Computed values

Ca2Na2SeTeF2 (space group P4mm) by vdW-DF3-opt2 => CBM effective mass 0.31 m0
Na2AgI3 (sodium silver iodide) (space group Immm) by r²SCAN+D4 => CBM effective mass 0.29 m0
KGaSi (space group P63/mmc) by GGA-PBEsol (remark: doubtful: the gap is so narrow that the bands may be inverted) => CBM effective mass 0.30 m0
Mg2BiSbO6 (space group R-3) by r²SCAN+D3(BJ) => CBM effective mass 0.39 m0
Rb2KInIBr3 (space group Pm) by mTASK => CBM effective mass 1.03 m0
ordered In0.125Ga0.375Al0.5P (space group R3m) by LDA => CBM effective mass 0.35 m0
AlAsSnSe (space group P3m1) by rSCAN => CBM effective mass 0.15 m0
Ba3Bi2O5Se (space group P4/mmm) by r²SCAN => CBM effective mass 0.23 m0
ordered Cd0.4Hg0.4Zn0.2S (space group I-4m2) by r²SCAN+rVV10 => CBM effective mass 0.10 m0
Li2BaSe2 (space group I4/mmm) by r²SCAN (remark: doubtful) => CBM effective mass 0.50 m0
lithium niobate-type magnesium titanate by HSE => CBM effective mass 1.69 m0
Cu6SnWSe4S4 (space group Imm2) by r²SCAN => CBM effective mass 0.15 m0
Bi3InS6 (bismuth indium sulfide) (space group R3m) by r²SCAN+D3(BJ) => CBM effective mass 0.24 m0
ordered Cs0.25Rb0.25Li0.5Br0.25Cl0.75 (space group Cm) by r²SCAN => CBM effective mass 0.45 m0
ScSb3Se2Te4 (space group Pm) by r²SCAN+D3(BJ) => CBM effective mass 0.25 m0
ordered Cd0.25Zn0.75S0.25Te0.75 (space group Amm2) by LDA+U => CBM effective mass 0.12 m0
scandium niobate (ScNbO4) (space group P2_1/c) by r²SCAN (remark: doubtful) => CBM effective mass 0.72 m0
Cs3RbAuBr3 (space group Amm2) by BEEF-vdW => CBM effective mass 0.66 m0
HfPt2S6 (space group R-3) by rVV10 (remark: doubtful) => CBM effective mass 0.74 m0
La3YTeSe3At4 (space group Cm) by rVV10 (remark: doubtful) => CBM effective mass 2.27 m0
ordered ZrS2Br1.5Cl0.5 (space group P1) by SCAN => CBM effective mass 2.67 m0
ordered InSe0.25S0.75 (space group Pm) by r²SCAN+D3(BJ) => CBM effective mass 0.16 m0
lithium thioindate (LiInS2) (space group P-3m1) by r²SCAN => CBM effective mass 0.42 m0
GeBi2STe3 (space group R3m) by LDA (remark: doubtful: the gap is so narrow that the bands may be inverted) => CBM effective mass 0.41 m0
ordered Cd0.4Zn0.6S0.6Se0.4 (space group R3m) by r²SCAN => CBM effective mass 0.15 m0
strontium pyrophosphate (Sr2P2O7) (space group C2/m) by GGA-PBEsol => CBM effective mass 0.49 m0
Sc3RbCu2O6 (space group C2/m) by AK13 => CBM effective mass 0.91 m0
Ca2PdO4 (calcium palladium oxide) (space group Cmmm) by vdW-DF3-opt2 => CBM effective mass 1.24 m0
ordered Pb2CdSe1.5Te1.5 (space group Cm) by GGA-PBEsol (remark: doubtful) => CBM effective mass 0.19 m0
Ba2AlInO5 (barium aluminum indium oxide) (space group Fmm2) by r²SCAN => CBM effective mass 0.48 m0
Tl3SeCl (space group C2/m) by r²SCAN+rVV10 => CBM effective mass 0.40 m0
CsMgN3O6 (space group R3) by r²SCAN (remark: doubtful) => CBM effective mass 4.15 m0